DFT results

gas-phase dissociative ionization e⁻ + SiMe2F → SiMe2⁺ + F + 2 e⁻
functional: ωB97M-V//ωB97X-D3(BJ)
remark: not checked against measurements
0 K thermochemical limit for the reaction: 13.12 eV

bare Mo(110), reaction Hf(OtBu)4 → Hf(OtBu)3* + OtBu* (Hf(OtBu)4 = tetrakis(tert-butoxo)hafnium), 1.54 nm² cell, gas at 10 Pa
functional: transition-state theory on optB88-vdW//r²SCAN+rVV10
remark: r2SCAN+rVV10 missed its lab check on sticking probabilities
activation energy of the reaction from the adsorbed state, from the local Arrhenius slope at 250 °C: 0.40 eV
log10 k_fwd (k_fwd in s⁻¹, adsorbed reactant) at 250 °C: 9.7
log10 of the back-reaction rate constant in s⁻¹ at 250 °C: 2.7
log10 γ (γ = reaction probability per collision) at 250 °C: 0.0

bare amorphous InGaZnO4, surface O atom (bonded to Ga, and to Si of the adsorbate; 0.4 Å above the adsorbate-free surface's top heavy atom) beside reacted SiH3(NMe2) (split into C2H8NSi (on O and Zn) and H (on Ga)), coverage 0.86 per nm²
functional: r²SCAN ΔSCF on r²SCAN+rVV10 geometries
remark: its lab check passed, but had no case like this; one small patch, and a learned potential made the glass; other products may be lower
O 1s BE (vs. E_vac of the adsorbate-free surface, one-point calibration to experiment): 537.21 eV
O 1s chemical shift referenced to the substrate's own O 1s line: 1.17 eV
O 1s CLS in the initial-state approximation, relative to the substrate peak: 0.11 eV
relaxation contribution to the O 1s chemical shift with respect to the substrate peak: 1.06 eV

OH-covered a-SiO2 with 4.1 OH sites per nm², reaction O-H* + SiH3(NiPr2) → O-SiH2(NiPr2)* + H2 (first ligand exchange), 1.45 nm² cell
functional: rev-vdW-DF2//r²SCAN+rVV10
remark: r2SCAN+rVV10 missed its lab check on barriers; includes a rearrangement after desorption; one patch of a glass that a learned potential made
overall energy barrier including desorption (largest rise from any state to a subsequent one): 1.30 eV

In-Ga-O in the amorphous phase (In:Ga at. ratio 1:2), Ga atom (bonded to 5 O; to 4 O without the defect; 3.50 Å from the defect) at an O vacancy (charge 0; the missing O was bonded to 2 In and 2 Ga; nearest metals Ga at 1.8 Å, In at 1.8 Å, Ga at 2.2 Å, In at 2.8 Å and Ga at 3.5 Å)
functional: r2SCAN
remark: such values missed their lab check; a learned potential made the glass; includes a lasting rearrangement of the glass
⁷¹Ga C_Q: -18.8 MHz
quadrupolar asymmetry: 0.34

interstitial H near the a-ZrO2/a-Al2O3 interface, 3.3 Å into the amorphous ZrO2 from interface 1, bonded to 1 O at charge +1, bonded to 2 Zr at charge -1
functional: HSE06
remark: one site in one model; one charge is only metastable; the glass itself may hold the carrier; this method missed its lab check; includes rebonding
charge transition level above the a-ZrO2 VBM for 0 → +1, at the fixed geometry of the initial charge state: 0.16 eV
Franck-Condon relaxation energy in charge state +1 after the vertical transition from 0: 5.65 eV
total mass-weighted displacement, +1/0: 4.4 amu^½ Å

hexagonal scandium gold germanide ScAuGe (No. 186), r2SCAN structure
functional: HSE06
remark: its Fermi surface is small, so slight doping could change this greatly
resistivity–mean free path product for transport along a, constant-λ approximation: 148 ×10⁻¹⁶ Ω m²
c-axis ρ₀λ figure of merit in the constant-mean-free-path approximation: 244 ×10⁻¹⁶ Ω m²
ρ_0λ from the directionally averaged conductivity in the constant-mean-free-path approximation: 170 ×10⁻¹⁶ Ω m²

bare Ru(0001) surface, (1,3-cyclohexadiene)(p-cymene)ruthenium adsorbed on a full inhibitor layer of acetic acid (bound by AcOH → C2H3O2* + ½ H2; 7.6 per nm²), 1.57 nm² cell, gas at 10 Pa
functional: transition-state theory on rev-vdW-DF2//r²SCAN+rVV10
remark: not checked against measurements; with estimated vibrations
log10 θ_mol,eq (fractional, non-reactive) at 250 °C: -11.3

3C-carborundum, O dopant on a C site, 3C polytype, charge +1, spin 1/2, about Td symmetry, nucleus: C with 4 Si at 1.88 to 1.89 Å, 3.59 Å from the atom with the most spin, mean of 6 alike
functional: PBEsol on HSE06 geometries
remark: the cell is far too small for this state
isotropic HFCC for ¹³C: 17.1 MHz
axial component b of the carbon-13 hyperfine tensor (A∥ = a + 2b): -0.03 MHz
Voronoi spin population of the atom: 0.003 electrons

gas-phase reaction Mo(O)HCl2 → MoOCl + HCl
functional: transition-state theory on ωB97M-V//PBE0-D3(BJ)
remark: not checked against measurements; the saddle lies below the separated products; unsure, as CCSD(T) disagrees; the products need a change of spin
log10 of the high-pressure-limit rate constant in s⁻¹ at 200 °C: -9.3
log10 of the high-pressure-limit rate constant in s⁻¹ at 300 °C: -5.2
log10 of the high-pressure-limit rate constant in s⁻¹ at 400 °C: -2.4

surface reaction C2H6_ads → C2H5_ads + H_ads on CoSi2(110), Co/Si termination
functional: harmonic transition-state theory on optB88-vdW//rev-vdW-DF2
remark: the same calculation in rev-vdW-DF2 missed its lab check on barriers
log10 k_f(200 °C) in s⁻¹: 1.9
log10 k_f(300 °C) in s⁻¹: 3.5
log10 k_f(400 °C) in s⁻¹: 4.7
log10 of the reverse rate constant in s⁻¹ at 300 °C, per site at unit coverages: 5.2
log₁₀ of the surface reaction probability per collision from the gas phase at 300 °C: -8.0

zinc-blende InP (F-43m), Sn on In's site, charge +1, no free-carrier scattering, 1e20 defects/cm³
functional: r²SCAN + T-matrix and Boltzmann transport
remark: this method missed its lab check on dopants that give free carriers; the defect's scattering is probably a little low
k_L (T = 200 K): 83.8 W m⁻¹ K⁻¹
k_L (T = 400 K): 37.0 W m⁻¹ K⁻¹
k_L (T = 600 K): 21.7 W m⁻¹ K⁻¹

amorphous Si3N4 with 4.3 NH2 and 4.3 NH per nm², reaction N-H* + Ru(PhEt)(Et-chd) → N-Ru(Et-chd)(PhEt·H)* (Ru(PhEt)(Et-chd) = (1-ethyl-1,4-cyclohexadiene)(ethylbenzene)ruthenium) at a full inhibitor layer of acetylacetone (enol) (bound by Hacac + NH2* → C5H7O2* + NH3; 3.4 per nm²), 1.16 nm² cell, gas at 10 Pa
functional: transition-state theory on HSE06-D3(BJ)//r²SCAN+rVV10
remark: not checked against measurements; crowded by its periodic images; from a constrained structure, not a true saddle; its edge-sharing tetrahedra may be unusually reactive; one patch of a glass that a learned potential made; the final products' energy is unknown; the slab has a lower form; with estimated vibrations
log10(r_net / s⁻¹) per site at 150 °C, competing reactions neglected: -94.5
log10(r_net / s⁻¹) per site at 250 °C, competing reactions neglected: -76.9
log10(r_net / s⁻¹) per site at 350 °C, competing reactions neglected: -65.0

gaseous Mo(CO)5(PH3), name: pentacarbonyl(phosphine)molybdenum
functional: binary-encounter-Bethe (BEB) theory on Hartree-Fock orbitals with an ωB97M-V threshold
remark: not checked against measurements; Hartree-Fock's electronic state may differ from DFT's
peak electron-impact total ionization cross section (TICS): 22.7 Å²
electron energy at the ionization cross section maximum: 84 eV

tetragonal tungsten silicide (WSi2) (No. 139), isolated [100] nanowire with a diameter of 1.06 nm, made, 21 atoms per repeat, as W7Si14, 300 K, current along the wire, by projection on atomic spheres
functional: r2SCAN
remark: magnetic here, unlike the bulk, perhaps spuriously; functionals differ widely on its moments; its moments gain little, and may vanish with more k-points
proportion of the total ballistic conductance G_bal on atoms with reduced coordination: 80.0 %

amorphous Si2N2O, one Ne atom, at one cell's bottleneck, in a ring of 7 Si, 6 N and 1 O atoms, centred 1.86 Å from the nearest atom of the undisturbed glass, closest contact Ne to O 2.14 Å, at the transition state
functional: r²SCAN+rVV10
remark: a learned potential made the glass
net charge on the Ne atom by Bader partitioning: -0.06 e
maximum displacement d_max of any glass atom: 0.34 angstrom
strain energy of the glass network: 0.50 eV

rock salt ZnO with Mg on 33.3% of the cation sites, stress-free, one quasi-random Zn32Mg16O48 cell
functional: PBEsol
remark: not checked against measurements
a lattice parameter: 4.248 angstrom

freestanding (101)-oriented ZrO2 thin film 8 cation layers thick, cut from the ferroelectric orthorhombic Pca2_1 phase, polar axis c, at +3% biaxial strain, bare
functional: r²SCAN+rVV10
remark: not checked against measurements
total energy of the uncleaved crystal at matching strain relative to that of undeformed monoclinic bulk (space group P21/c): 97.3 meV per cation

vacancy of Mo in free-standing monolayer MoS2 (2H) under 2% biaxial compression
functional: dielectric-dependent range-separated hybrid r²SCAN
remark: such values missed their lab check
double acceptor level (-/2-) above E_v: 2.57 eV
double acceptor level (-/2-) below E_c: 0.45 eV
(-1/-2) charge transition level relative to the vacuum level: -4.01 eV

the gas-phase dissociative ionization e⁻ + MoOClBr → MoOBr + Cl⁺ + 2 e⁻
functional: CCSD(T)//ωB97X-D3(BJ)
remark: not checked against measurements; some of this molecule's thresholds have a large triples correction
0 K thermochemical limit for the reaction: 17.27 eV

reaction [Si(C3H2O4)(OH)3]⁻ + C3H4O4 ⇌ [Si(C3H2O4)2(OH)(H2O)]⁻ + H2O in aqueous solution, ligand, in any protonation state: malonate
functional: LC-ωPBE-D3(BJ)/SMD//B3LYP-D4 with no outer waters
remark: not checked against measurements, and ωB97M-V/SMD's mean absolute error on binding constants is 8.1 log units
logarithm of the equilibrium constant (log_10 K) at 25 °C: 0.8

wurtzite beryllium monoxide, H in an interstitial position, charge +1, no free-carrier scattering, 1e20 defects/cm³, averaged over directions
functional: HSE06 (partly with r²SCAN force constants) + T-matrix and Boltzmann transport
remark: the same calculation in r2SCAN missed its lab check on dopants that give free carriers; the defect's scattering is probably a little low; rough, as an atom is too loosely held to be harmonic
κ_lat at 300 K with boundary scattering (L = 20 nm): 45.0 W m⁻¹ K⁻¹
κ_lat at 300 K with boundary scattering (L = 100 nm): 96.3 W m⁻¹ K⁻¹
κ_lat at 300 K with boundary scattering (L = 1000 nm): 146 W m⁻¹ K⁻¹

interstitial N at the coincidence interface of tetragonal MoSi2(110) with Ti(0001), one solute atom per 0.71 nm², matched at 4:9 surface cells, rotated by 0.1°, Ti strained by 2.8% and 2.5%
functional: r2SCAN
remark: this method missed its lab check; an idealized interface, with no sites tried inside the Ti; the conductor would break within itself first
effect of solute on work of separation, per solute atom, Rice-Wang (positive = cohesion-enhancing, negative = embrittling), MoSi2-side fracture surface carrying the solute: 1.08 eV
solute effect on work of separation, ΔW_sep per unit area, solute on the MoSi2 cleavage surface: 0.24 J/m^2

anatase cell of 8 TiO2 units with calcium replacing 1 of the titanium atoms and 2 H in the interstices, lowest arrangement found, stress-free, space group P1, the ideal anatase cell's axes a ≤ b
functional: PBEsol
remark: not checked against measurements
unit cell parameter a: 3.720 angstrom
b-axis length: 3.807 angstrom
c: 10.247 angstrom
volume per formula unit: 36.28 Å³
max(abs(α − 90°), abs(β − 90°), abs(γ − 90°)): 0.6 °